Calculated properties

Task: estimate the r2SCAN result for rhombohedral CuAgTi3TeP6O24 [R3].
Answer: ΔE_f -2.3 eV per atom

Q: What does MACE-MPA-0 (machine-learned potential) give for monoclinic SiP2O7 [P2_1/c]?
A: The ΔE_f is -2.4 eV per atom.